First-principles data

As measured, unstrained SrAl4O7 (C2/c) has a refractive index of 1.64 (at 589 nm, greatest principal value). monoclinic strontium dialuminate (space group C2/c, #15) (ε_[010] = +1%, uniaxial) was studied in r2SCAN meta-GGA, where its softest optical mode frequency at q = 0 (negative if unstable) equals 100.2 cm^-1, its average ε_∞ equals 2.657 and its directionally averaged long-wavelength refractive index equals 1.630. Within PET-OMat-S+D3(BJ) (machine-learned potential), monoclinic MgVAsO2F8 (space group Cm, #8) is found to have a softest optical mode frequency at q = 0 (negative if unstable) of 40.44 cm^-1. Within r2SCAN meta-GGA, monoclinic AgIn2NiBiSb (space group C2, #5) (2 GPa) is found to have a softest optical mode frequency at q = 0 (negative if unstable) of 19.70 cm^-1. tetragonal PtAu4 (space group I4/m, #87) (biaxially strained by +0.75% in the (100) plane) was studied in EAM (force field), where its softest optical mode frequency at q = 0 (negative if unstable) equals 63.12 cm^-1.